Simulation summary

Crystal, Case, Method, Remark, Thermochemical threshold energy at 0 K [eV]
the gas-phase dissociative electron attachment e⁻ + TeI3 → TeI2⁻ + I, -, PBE0-D3(BJ)//ωB97X-D3(BJ), not checked against measurements, -1.89
"process Si3Cl8(g) + e⁻ → SiCl3SiCl2SiCl2⁺(g, rearranged) + Cl(g) + 2e⁻", parent molecule: octachlorotrisilane, B2GP-PLYP-D3(BJ)//ωB97X-D3(BJ), not checked against measurements, 11.44